First-principles data

| Crystal | Space group | Functional | Result |
|---|---|---|---|
| tetragonal Ga4 Pd8 Y1 | I4/mmm | r2SCAN | volume 15.7 Å^3/atom |
| tetragonal K₂NbCl₆ (potassium hexachloroniobate(IV)) | P4/mnc | r²SCAN+rVV10 | mean Bader basin volume V_Bader of K 21.4 Å³; mean Bader basin volume V_Bader of Nb 11.9 Å³; mean Bader basin volume V_Bader of Cl 30.4 Å³ |
| tetragonal Au1 Mn1 Ni2 | P4/mmm | r2SCAN | B0 170 GPa |
| MoGaB | Cmcm | r2SCAN | unscreened plasma frequency 3.23 eV; rms electron group velocity at EF 4.50 ×10⁵ m/s; electrical resistivity times electron MFP 22.4 ×10⁻¹⁶ Ω m²; lowest free-carrier plasma energy 2.31 eV; Drude plasma energy (maximum over directions) 4.02 eV; ρ0λ along the best axis 14.6 ×10⁻¹⁶ Ω m² |
| orthorhombic Al1 Ta1 Ti1 | Pnma | r2SCAN | C11 222 GPa; C12 118 GPa; C13 81.3 GPa; C22 257 GPa; C23 97.4 GPa; C33 273 GPa |
| rhombohedral Co4 Ga3 Ge1 | R3 | r2SCAN | logarithmic volume derivative of the magnetic moment 2.12; bulk modulus B 166 GPa |
| rhombohedral Al6 Cu1 Ga12 | R3̄ | r2SCAN | N(EF) 0.39 per eV per atom |
| BaMg2In4Ga | R-3m | r2SCAN | unscreened Drude ħω_p 5.32 eV; minimum Drude plasma frequency over polarization directions 2.76 eV; lowest plasmon energy ħω_pl 10.63 eV; negative of the ratio of the real to the imaginary part of the permittivity at 633 nm 0.67; αs (opaque sample) 25 %; T_vis of a 10 nm film 17 % |
| Ga3Sn2 | R-3m | r2SCAN | EFG Vzz (Sn) -3.10 ×10²¹ V/m²; (Vxx − Vyy)/Vzz at the Sn site 0.00 |
| Ti2RhPtGa2 | P-6m2 | r2SCAN | logarithmic volume derivative of the magnetic moment 3.58; bulk modulus B 161 GPa |
| Fe(SeO4)Cl | P4/nmm | r²SCAN+U | hole effective mass mh* in the (001) plane 3.4 m_e; c-axis hole effective mass 4.5 m_e |
| orthorhombic Ag1 F1 O2 | Cmcm | HSE06 | largest absolute integrated magnetization in any O atomic sphere 0.53 μ_B |
| SrBi5 | Cmmm | r²SCAN+rVV10 | unscreened Drude ħω_p 5.15 eV; minimum Drude plasma frequency over polarization directions 4.88 eV; lowest plasmon energy ħω_pl 14.08 eV; negative of the ratio of the real to the imaginary part of the permittivity at 633 nm 0.56; αs (opaque sample) 25 %; T_vis of a 10 nm film 15 % |
| Ti6ZnSn | Pm-3 | r2SCAN | mean Bader basin volume V_Bader of Ti 14.4 Å³; mean Bader basin volume V_Bader of Zn 22.4 Å³; mean Bader basin volume V_Bader of Sn 27.7 Å³ |
| tetragonal Fe1 Ni2 Ti3 | P4/mmm | r2SCAN | average Ti Bader charge 1.28 e; average Fe Bader charge -1.24 e; average Ni Bader charge -1.30 e |
| Ca3PdAu | P21/c | r2SCAN | Ca 3d partial density of states at the Fermi level per eV per Ca atom 0.45; Pd 4d partial density of states at the Fermi level per eV per Pd atom 0.078; Au 5d partial density of states at the Fermi level per eV per Au atom 0.031 |